compound	symmetry	theory	result	observed
monoclinic AlCs2Cl5	C2/m	r²SCAN+rVV10	mean atomic volume 31.2 Å^3/atom	-
rhombohedral Rh2Ni9Co6Gd2	R-3m	DFT-PBE	maximum on-site magnetic moment 7.04 Bohr magnetons; magnetization 0.04 T; absolute DOS spin polarization at E_F 63 %; lowest energy among non-FM spin configurations, referenced to FM -7 meV per magnetic atom	-
triclinic CuCsSe4	P-1	DFT (r2SCAN)	computed bandgap 0.64 eV	-
monoclinic HfNaON	P21/m	DFT (r2SCAN)	E_f -2.21 eV atom⁻¹	-
trigonal IrTaBa2Se6	P-3m1	DFT (r2SCAN)	E_f -1.35 eV atom⁻¹	-
LuBi2O4I	P4/mmm	vdW-DF-cx	ρ 9.13 g/cm3; E_hull (compound itself excluded from the hull) -37 meV/atom	-
mohite (SnCu2S3)	-	DFT (r2SCAN)	ρ 4.74 g/cm3; E_hull (compound itself excluded from the hull) 17 meV/atom; cohesive energy E_c 3.74 eV atom⁻¹; DOS(E_F) 0.01 per eV per atom	density 4.708 g/cm³ (monoclinic, single crystal, X-ray density)
RbKMg2F6	P4/mmm	PBE0	E_f -3.41 eV atom⁻¹	-
Y2SnSe5	C2/m	r²SCAN+rVV10	magnetic moment per atom 0.00 μB per atom	-
orthorhombic PbLiF3	Cmcm	r²SCAN+rVV10	mean atomic volume 12.6 Å^3/atom	-
high-cristobalite AlPO4	-	hybrid DFT (HSE06)	computed bandgap 7.13 eV	AlPO4 (phase not stated): optical gap 8.1 eV
hexagonal Ni2SbTe2	P63/mmc	DFT (r2SCAN)	incompressibility 39 GPa	-